Simulation summary

DFT-r2SCAN predicts that a Si dangling bond (backed by three C) with added OH near the interface of nitrided SiO2 on the polar faces of 4H-SiC (0.7 Å into the 4H-SiC from interface 1, the Si face, (0001), of 4H-SiC against nitrided SiO2) (remark: one site in one model; shallow levels aren't counted; a lower structure may be missing; its depth differs with its charge) has a charge state stable throughout the bandgap of 4H-SiC of 0.00 e.